hybrid DFT (HSE06) run on MgScRhPd in F-43m, No. 216, (110) surface plane, 8.9 Å film (remark: doubtful) finished: DOS near E_F (about ±0.2 eV) = 0.395 states/eV per atom